At the one-shot HSE06 on r2SCAN+rVV10 orbitals and geometries level, an isolated slab with 6 metal-atom layers built from bulk ferroelectric Pca21 Hf0.5Zr0.5O2 in the (001) orientation (polar axis c, Hf and Zr in alternate planes, with 1 HCl taken up on each face per 26 Å² cell, faces named by its polarization as cut) (remark: not checked against measurements; the film left that phase as it relaxed, and what it became depends on the search) shows a surface excess energy per unit area relative to the parent crystal and gaseous HCl at 0 K, averaged over both sides of 0.238 J m⁻² and a relative energy (references: bulk monoclinic P21/c and free HCl, 0 K) of 132.2 meV per cation.

According to PBEsol on r2SCAN+rVV10 geometries, a free-standing (001) film of 2 cation layers cut from polar orthorhombic (Pca21) HfO2 (polar axis c, with 2 H2O taken up on each face per 26 Å² cell) (remark: not checked against measurements; includes the effect of the field from its faces' net charge; it may have no barrier to the lower form; only metastable) has a surface excess energy per unit area relative to the parent crystal and gaseous H2O at 0 K, averaged over both sides of -0.134 J m⁻² and a relative energy (references: bulk monoclinic P21/c and free H2O, 0 K) of -49.4 meV per cation.